First-principles data

* (001) CmAs surface in Fm-3m, 11.6 Å thick film: LDA (remark: doubtful) electron work function 4.08 eV
* (11-20) Hf3ZrC2Sn2 surface in P3m1, 5.0 Å thick film: PBEsol electron work function 3.43 eV
* (010) Hf3Mo2Pd surface in Cmmm, 20.6 Å thick film: LDA electron work function 4.28 eV
* CrPd3Cu3, film, in (0001) orientation,, ~11 Å thick, indexed on the ordered crystal's axes, outermost Cr replaced by Mn: HSE06 (remark: doubtful: the cells may be in different spin or electronic states, so their differences needn't come from the stated change) electron work function 4.73 eV
* Ag6Al in I4/mmm, (001) surface, 13.5 Å film: PBEsol electron work function 4.29 eV
* (010) LaRu2B2 surface in Fddd, 6.8 Å thick film: r²SCAN electron work function 3.90 eV
* YFe4Si2 in P42/mnm, (100) surface, 7.0 Å film: HISS (remark: doubtful) electron work function 4.55 eV
* (010) SrLaGa2 surface in P21/m, 6.5 Å thick film: r2SCAN+SOC electron work function 2.87 eV
* (100) Mg6AuGa surface in I4/mmm, 12.3 Å thick film: r2SCAN+D3(BJ) electron work function 3.85 eV
* (100) YbAu3 surface in Pmmn, 7.4 Å thick film: r²SCAN electron work function 4.02 eV
* (100) TaNbPd surface in P4/nmm, 4.9 Å thick film: WC electron work function 3.66 eV
* (11-20) platinum monoboride surface in P-3m1, 9.2 Å thick film: r²SCAN electron work function 5.11 eV